| Crystal | Symmetry | System | Method | Remark | Result |
|---|---|---|---|---|---|
| Ge3Si3N8 | Pm | (100) plane strained biaxially by -2.4% | PBE+D3(BJ) | - | hole eff. mass (directional harmonic avg.) 1.583 mₑ |
| GeC3O8 | C2 | (001) plane strained biaxially by +3% | optB88-vdW | - | hole eff. mass (directional harmonic avg.) 2.035 mₑ |
| MgSnZn2O4 | C2/m | - | DFT-LDA | - | hole eff. mass (directional harmonic avg.) 0.865 mₑ |
| LaAgO2 | R-3m | at the lattice parameters of LuAgO2 | r2SCAN meta-GGA | - | hole eff. mass (directional harmonic avg.) 0.597 mₑ |
| Cu4In3GaO8 | P2/m | - | r²SCAN+D3(BJ) | doubtful | hole eff. mass (directional harmonic avg.) 2.854 mₑ |
| HfSiC2 | P63mc | - | WC | - | hole eff. mass (directional harmonic avg.) 0.361 mₑ |
| Rb3As5O9 | P31m | at the lattice parameters of Cs3As5O9 | r2SCAN meta-GGA | doubtful | hole eff. mass (directional harmonic avg.) 2.173 mₑ |
| BiSi2NbO8 | I-4m2 | +0.75% strain applied along the [001] axis | DFT (PBEsol) | - | hole eff. mass (directional harmonic avg.) 0.534 mₑ; ΔE vs. the undeformed cell 0.727 meV atom⁻¹; uniaxial stress (tension positive) 2.632 GPa |
| Cd2SeTe | Cm | biaxially strained by +2% in the (001) plane, cell otherwise fixed | DFT (PBEsol) | doubtful: the gap is so narrow that the bands may be inverted | hole eff. mass (directional harmonic avg.) 0.113 mₑ |
| YScInN3 | Imm2 | shear strain of +3.6% between the [001] and [100] directions | DFT (PBEsol) | doubtful | hole eff. mass (directional harmonic avg.) 0.612 mₑ |
| GaPSe4 | I-4 | - | GLLB-SC | - | hole eff. mass (directional harmonic avg.) 0.810 mₑ |
| BeZnO2 | I-42d | - | vdW-DF-cx | - | hole eff. mass (directional harmonic avg.) 0.979 mₑ |